| compound | symmetry | theory | result |
|---|---|---|---|
| Na2In2SnSe6 | C2/m | r2SCAN+rVV10 | valence-band separation E_v1 − E_v2 0.02 eV |
| Hf3Cu2Al7 | R-3m | r2SCAN meta-GGA | B_0 130 GPa |
| Zr3Ni2 | Immm | r2SCAN meta-GGA | CIE 1976 lightness 81; colour parameter a* 1; b* 5; C* (CIELAB color) 5 |
| Na4HgI4 | I4/m | r2SCAN+rVV10 | m_e* 1.30 m_0 |
| Fe3Sb2O4Br4 | Cmce | r2SCAN+U+rVV10 | O 2p orbital occupancy per atom 5.1; centroid of the occupied O 2p PDOS (E_VBM = 0) -4.03 eV; Br 4p orbital occupancy per atom 5.6; centroid of the occupied Br 4p PDOS (E_VBM = 0) -2.07 eV |
| YScRu | I4mm | r2SCAN meta-GGA | E_f -0.4 eV/atom |
| Ru5Rh3 | Pmm2 | r2SCAN meta-GGA | free-carrier plasma energy without interband screening 6.64 eV; smallest principal Drude plasma energy ħω_p 5.90 eV; lowest plasmon frequency 10.24 eV; plasmonic quality factor −ε_1/ε_2 at 633 nm 0.23; total solar absorptance of an opaque surface 25 %; visible light transmittance of a 10 nm film 7 % |
| LiCrSi2O6 | P2_1/c | r2SCAN+U | separation of the two highest valence bands in the VBM spin channel 0.00 eV |